r2SCAN + Landauer transport run on interstitial C at the asymmetric 40.5° grain boundary (5 -14 3)/(-5 -13 6) (Σ23) in bcc Mo, site ranked 52 of 82 from the most stable by a learned potential, 0.66 solute atoms per nm² (remark: this method missed its lab check on pure metals' clean boundaries) finished: RA_doped − RA_clean = 0.049 fΩ m², resistance–area product (RA) = 0.976 fΩ m², mean electron reflectivity seen from the (5 -14 3) grain = 54.7 %, mean electron reflectivity seen from the (-5 -13 6) grain = 54.0 %, Landauer conductance per unit area = 0.5564 ×10¹⁵ S/m²
r2SCAN + Landauer transport run on F at a (10-12)[1-210] STGB in hcp Ru, substituted for Ru, areal solute concentration 1.46 atoms/nm² (remark: this method missed its lab check on pure metals' clean boundaries; may not be converged) finished: RA_doped − RA_clean = 0.063 fΩ m², resistance–area product (RA) = 0.606 fΩ m², R̄ = 51.4 %, Landauer conductance per unit area = 0.8475 ×10¹⁵ S/m²
r2SCAN + Landauer transport run on CsCl-type RuAl Σ75 (3 -4 0)/(2 -11 10) asymmetric grain boundary (52.2°) decorated with O interstitials, site ranked 16 of 127 by stability with a machine-learned interatomic potential (1 = most stable), 0.75 solute atoms/nm² (remark: this method missed its lab check on pure metals' clean boundaries) finished: RA_doped − RA_clean = 0.046 fΩ m², resistance–area product (RA) = 1.39 fΩ m², mean electron reflectivity seen from the (3 -4 0) grain = 65.3 %, mean electron reflectivity seen from the (2 -11 10) grain = 65.4 %, Landauer conductance per unit area = 0.4713 ×10¹⁵ S/m²
LAK + Landauer transport run on twinned bicrystal of MnP-type NiSi with oxygen in the interstices of its (110) twin boundary, 1.47 at/nm² of solute (remark: the same calculation in r2SCAN missed its lab check on pure metals' clean boundaries; may not be converged) finished: RA_doped − RA_clean = 0.55 fΩ m², resistance–area product (RA) = 1.73 fΩ m², R̄ = 51.0 %, Landauer conductance per unit area = 0.2939 ×10¹⁵ S/m²
PBEsol + Landauer transport run on W at the Σ9 symmetric tilt GB in fcc Cu with boundary plane (221) and tilt axis [1-10], substituted for Cu, areal solute concentration 1.3 atoms/nm² (remark: the same calculation in r2SCAN missed its lab check on pure metals' clean boundaries; may not be converged) finished: RA_doped − RA_clean = 0.368 fΩ m², resistance–area product (RA) = 0.615 fΩ m², R̄ = 41.2 %, Landauer conductance per unit area = 0.6703 ×10¹⁵ S/m²
LDA + Landauer transport run on Co at the Σ7 (321) symmetric tilt boundary with a [-111] tilt axis in fcc rhodium, substituted for Rh, areal solute concentration 3.7 atoms/nm² (remark: the same calculation in r2SCAN missed its lab check on pure metals' clean boundaries; what a magnetic solute adds depends strongly on the functional; may not be converged) finished: RA_doped − RA_clean = -0.031 fΩ m², resistance–area product (RA) = 0.475 fΩ m², R̄ = 52.2 %, Landauer conductance per unit area = 1.099 ×10¹⁵ S/m²
PBEsol + Landauer transport run on carbon at an asymmetric Σ75 (3 -4 0)/(2 -11 10) grain boundary with a misorientation of 52.2° in CsCl-type NiAl, lowest-energy configuration found, 4.88 solute atoms/nm² (remark: the same calculation in r2SCAN missed its lab check on pure metals' clean boundaries; the solute changed the boundary's structure; a lower structure may exist; may not be converged) finished: RA_doped − RA_clean = 0.259 fΩ m², resistance–area product (RA) = 0.948 fΩ m², mean electron reflectivity seen from the (3 -4 0) grain = 49.3 %, mean electron reflectivity seen from the (2 -11 10) grain = 49.7 %, Landauer conductance per unit area = 0.5222 ×10¹⁵ S/m²
LAK + Landauer transport run on sulfur substituted on the Cu sublattice at the symmetric (101)[010] tilt grain boundary in θ-CuAl2, 4.34 at/nm² of solute (remark: the same calculation in r2SCAN missed its lab check on pure metals' clean boundaries; a lower structure of the clean boundary exists; the solute changed the boundary's structure; may not be converged) finished: RA_doped − RA_clean = 1.03 fΩ m², resistance–area product (RA) = 1.71 fΩ m², R̄ = 62.1 %, Landauer conductance per unit area = 0.3631 ×10¹⁵ S/m²
PBEsol + Landauer transport run on Ti substituting for Si at the asymmetric 82° grain boundary (-1 3 -2)/(-1 0 1) in C54 TiSi2, lowest arrangement found, 2.48 antisite atoms per nm², with a the shortest axis and c the longest (remark: the same calculation in r2SCAN missed its lab check on pure metals' clean boundaries; includes any change in the boundary's own structure) finished: RA_doped − RA_clean = -0.070 fΩ m²
LAK + Landauer transport run on tungsten impurity at the Σ5 (310)[001] symmetric tilt boundary in fcc iridium, substituted for Ir, areal solute concentration 1.07 atoms/nm² (remark: the same calculation in r2SCAN missed its lab check on pure metals' clean boundaries; may not be converged) finished: RA_doped − RA_clean = 0.046 fΩ m², resistance–area product (RA) = 0.865 fΩ m², R̄ = 63.5 %, Landauer conductance per unit area = 0.7342 ×10¹⁵ S/m²